## AlCdGaS4 (space group I-4), 1/1 SL
DFT-PBE results
remark: doubtful
reciprocal of the direction-averaged inverse hole effective mass: 2.034 mₑ